Computed values

- cubic Ag (space group Fm-3m), bismuth diffusing by the vacancy mechanism, on Ag's site, paired with a vacancy of Ag: RPBE on r²SCAN geometries (remark: the same calculation in r2SCAN missed its lab check on differences between solutes) activation energy of diffusion with equilibrium vacancies 0.98 eV, activation energy of diffusion at a fixed vacancy concentration 0.35 eV